Calculated properties

r2SCAN+D3(BJ) run on SnPtS2Se2 (P2/m), sheet, 2 layers (remark: doubtful) finished: hole effective mass mh* harmonically averaged over directions = 0.874 m0
r2SCAN+rVV10 run on La7PdRuTe2 (Cm, no. 8), V_La⁰ center (site 1 of 7), 33 atoms per supercell (remark: doubtful: the average over energy may be far from the value at the Fermi level itself, and can even change the other way) finished: average DOS within approximately ±0.4 eV of the Fermi level = 0.925 states/eV per atom
HSE06@PBE run on GeO8SiSn2 (I-4, no. 82), Si_Sn⁰ center (8-fold site), 24 atoms per supercell finished: calculated maximum gap around the Fermi energy = 2.982 eV, calculated ε(lowest unoccupied) − ε(highest occupied) = 2.982 eV
revPBE run on BiP4SbSn2Sr4 (I4mm, no. 107) finished: heat of formation = -0.69 eV per atom
WC run on AlCo3Fe2 (P-3m1, no. 164) finished: average DOS within approximately ±0.4 eV of the Fermi level = 0.481 states/eV per atom, near-EF spin polarization = -18.68 %, largest local spin magnetic moment μ_spin = 2.757 μB, energy of mixing ΔE_mix (reference states: CoFe and CoAl, both in space group Pm-3m) = -21.37 meV per atom
HSEsol run on AlGa5N6 (Cm, no. 8) finished: calculated maximum gap around the Fermi energy = 3.235 eV, calculated ε(lowest unoccupied) − ε(highest occupied) = 3.235 eV
DFT (PBEsol) run on Al2CoRu (P4/mmm, no. 123), (110) surface plane, film 4.1 angstroms in thickness finished: vacuum work function = 4.81 eV
DFT-LDA run on ordered Sn0.5Si0.5O2 (Cmmm, no. 65), (010) surface plane, film 9.7 angstroms in thickness finished: ionization potential (IP) = 7.26 eV